First-principles data

Formula & Case & Theory & Remark & Minimum C-Mo internuclear distance [angstrom] & Average atoms-in-molecules (AIM) charge of the C solutes [e] & Average Voronoi volume per C solute atom [Å3] \\
\hline
C at the asymmetric 35.4° grain boundary (1 -4 1)/(-11 -4 5) (Σ27) in bcc Mo & lowest arrangement found, 1.58 solute atoms per nm² & r2SCAN & the solute changed the boundary's structure & 2.06 & -1.52 & 10.5 \\